DFT results

Task: estimate the r²SCAN+rVV10 result for tricarbonyl(trimethylenemethane)ruthenium adsorbed on a full inhibitor layer of butylamine (bound by BuNH2 → C4H10N* + ½ H2; 2.5 per nm²) on bare Ru(0001) surface (1.57 nm² of surface per supercell) (remark: not checked against measurements; it binds more strongly between the inhibitors).
Answer: energy change on adsorption of the intact molecule (negative if bound) -0.63 eV